Simulation summary

PET-OMAD-S+D3(BJ) (machine-learned potential) predicts that a sheet of W3Te2Se4 has an average in-plane Young's modulus Y_2D of 109.6 N/m.
PBE+D3(BJ) gives a substitutional P impurity at the Se site (site 8 of 8) in In7GaSe8 in Pm (6.25% P-doped) a unit-cell parameter a of 6.967 Å, a lattice constant b of 4.016 Å, a lattice parameter c of 16.37 Å, a mean distance between the dopant and its 3 nearest neighbours of 2.512 Å and a volumetric strain based on volume per atom of -0.875 %.
DFT (PBE) predicts that rock-salt YN(001) (7.3 Å thick film) (remark: doubtful: it includes the strain energy of another functional's geometry) has a surface energy per unit area of 0.97 J m-2.
DFT (PBEsol) gives a substitutional Cu impurity at the Fe site in Ni3Fe in I4/mmm (12.5% Cu-doped) an average DOS within approximately ±0.4 eV of the Fermi level of 1.022 states/eV per atom, a spin polarization near the Fermi level of -53.80 %, a net spin magnetization integrated over the cell of 33.3 Bohr magnetons and a largest on-site spin moment of 2.753 Bohr magnetons.
r2SCAN meta-GGA predicts that Zn substituting for Ga (site 3 of 3) in Ga3AlN3P in Cm (8.33% Zn) has a unit-cell parameter a of 12.44 Å, a lattice constant b of 3.250 Å, a lattice parameter c of 5.819 Å, a mean distance between the dopant and its 4 nearest neighbours of 2.114 Å and a volumetric strain based on volume per atom of -0.811 %.
r2SCAN meta-GGA predicts that the (100) surface of TaNi3 in Pmmn (4.3 Å film) (remark: doubtful) has an average DOS within approximately ±0.2 eV of the Fermi level of 0.707 states/eV per atom.
HSE06 hybrid DFT predicts that a substitutional Cu impurity at the Ni site in CsNiCl3 in P6_3/mmc (25% Cu-doped) has a calculated energy separation between the highest filled and lowest empty states of 2.619 eV, a net spin magnetization integrated over the cell of 7 Bohr magnetons and a largest on-site spin moment of 1.650 Bohr magnetons.
HSE06 hybrid DFT gives Ba2TiO4(001) in I4/mmm (13.5 Å thick film) a calculated band-gap energy of 3.17 eV.
DFT (PBE) predicts that LiSbO3 in R-3 (remark: doubtful) has a hole effective mass (harmonic mean over directions) of 3.608 m₀.
DFT-LDA predicts that rock-salt InSe(110) (6.3 Å thick film) has a calculated band-gap energy of 0.00 eV. When bulk InSe (rhombohedral, R3m) is measured, the band gap is 1.32 eV (indirect).
PBE+D3(BJ) gives a sheet of Bi2Te3 a valence band maximum below the vacuum level of 5.44 eV.
PET-OMAD-S+D3(BJ) (machine-learned potential) predicts that InSbSeTe2 in R3m has a bulk elastic modulus of 53 GPa.
DFT (PBEsol) gives a sheet of NaAgBi2Cl8 an EA of 4.65 eV.
DFT (PBE) gives GeSiCSn(11-20) in P3m1 (7.5 Å thick film) a valence band maximum below the vacuum level of 4.54 eV.
PBE0@PBE predicts that In3AlN4 in Cm has a calculated band-gap energy of 2.04 eV.
DFT-LDA gives IrCuAl4 in I422 (remark: doubtful: it includes the strain energy of another functional's geometry) an E_f of -0.42 eV per atom.